Computed values

At the DFT-HSE06 level, ψ-Au3In2 (remark: doubtful: it includes the strain energy of another functional's geometry) shows an energy of formation of -0.2 eV per atom.

According to r²SCAN+D3(BJ), TaRe2S2Se4 [P3m1] has an energy of formation of -0.5 eV per atom.